Calculated properties

A surface Co atom (bonded to H and 9 Co; level with the adsorbate-free surface's top heavy atom; one of 3 alike) beside the adsorbed product of the step SiHMe3 → SiMe3* + H* on Co(0001) (clean surface) (coverage 1.19 per nm²) was studied in PBEsol ΔSCF on r2SCAN+rVV10 geometries (remark: its lab check passed, but had no case like this; the product may have lower forms; about the mean of a spin-split line), where its Co 2p3/2 CLS relative to the substrate component equals -0.13 eV.
Within harmonic transition-state theory on rev-vdW-DF2, the surface step cyclo-CCH₂CHCHCHCHCH₂CH* → cyclo-CCCH₂CHCHCHCHCH₂* + H* on θ-CuAl₂(101) (Al/Cu termination) (remark: this method missed its lab check on barriers; the surface itself rearranges) is found to have a log10(k_f/s⁻¹) at 200 °C of 0.9, a log10(k_f/s⁻¹) at 300 °C of 3.4 and a log10(k_f/s⁻¹) at 400 °C of 5.1.
An ordered monolayer of the thiol C11H25NS (R-SH → RS* + ½ H2, R = 11-aminoundecyl) on unmodified nickel (111) (4.81 molecules per nm², 1 per cell) was studied in BEEF-vdW on rev-vdW-DF2 geometries (remark: not checked against measurements; uncertain by about 0.2 μB), where its Δμ_spin of the ferromagnetic slab (coated − uncoated) equals -0.4 μB per molecule.
Within PBEsol, the band of the bend of CH bonded to two C and Hf (mixed with the C-C stretch of CH bonded to two C and Hf; the 2nd highest in wavenumber of 5 such; 2 modes per cell) at the reacting site before the step O-Hf(C5H5)(OH)2* + H2O → O-Hf(OH)3* + CpH (earlier: HfCp(NMe2)3 binds at O-H and loses NMe2 as HNMe2, then H2O replaces the grafted group's NMe2 with OH, releasing HNMe2 (twice)) on α-cristobalite SiO₂(101) slab bearing 4.9 single silanols (≡Si-OH) per square nanometer of surface (1.6 nm² cell) (remark: not checked against measurements) is found to have an infrared intensity per cell for polarization perpendicular to the surface of 32 km/mol.
Within r2SCAN, an O atom (bonded to 2 In and 1 Ga; 2.56 Å from the defect) at an O vacancy holding one H (charge +1; as H on metal; the missing O was bonded to 2 In, 1 Ga and 1 Zn; nearest metals Ga at 1.7 Å, In at 2.2 Å, In at 2.3 Å, Zn at 2.7 Å and Ga at 3.2 Å) in amorphous multicomponent oxide with In, Ga and Zn cations in a mole ratio of 3:1:1 (remark: such values missed their lab check; a learned potential made the glass; includes a lasting rearrangement of the glass) is found to have a ¹⁷O C_Q of 5.71 MHz and an electric field gradient asymmetry parameter of 0.25.
the aqueous cleavage of the Si-Si bond of SiH(OSiH3)2-SiH3 (a cluster model of silicon's native oxide) by water (helped by NH3) (3 further explicit waters, etchant at 1 mol/L, associative path) was studied in r2SCAN-D4/SMD//B3LYP-D4 (remark: this method missed its lab check), where its free energy of the pre-reaction complex with respect to the isolated reactants at 25 °C equals 32.3 kJ/mol, its G_rel of the Si–O bond-forming, H-transfer transition state TS1 (25 °C, zero at separated reactants) equals 44.5 kJ/mol, its relative Gibbs energy of intermediate 1 (adduct, 25 °C, separated reactants = 0) equals 25.3 kJ/mol, its Gibbs energy change from the separated reactants to transition state 2 (Si–Si bond scission) at 25 °C equals 48.7 kJ/mol, its relative Gibbs energy ΔG of INT2 (bond cleaved, incoming group bound to the central atom, 25 °C, separated reactants as zero) equals 15.0 kJ/mol and its free energy of the product complex with respect to the isolated reactants at 25 °C equals -102.4 kJ/mol.
An O atom (bonded to 3 Ga at 1.89 to 2.04 Å) in amorphous ternary oxide containing gallium and zinc in a mole ratio of 5 to 1 (defect-free, quenched sample 7) was studied in HSE06 on r2SCAN geometries (remark: such values missed their lab check; a learned potential made the glass), where its ¹⁷O C_Q equals 6.37 MHz.
Within r2SCAN ΔSCF on r2SCAN+rVV10 geometries, an O atom (in CO2; bonded to C, and to 3 Ti of the surface) of reacted CO2 (turned into CHNO2 (with NH from the slab, on Ti)) on TiN(111) with a complete NH monolayer at the would-be N positions (coverage 1.08 per nm²) (remark: its lab check passed, but had no case like this; an idealized termination; other products may be lower) is found to have a BE(O 1s) relative to the Fermi edge with single-line experimental calibration of 531.64 eV.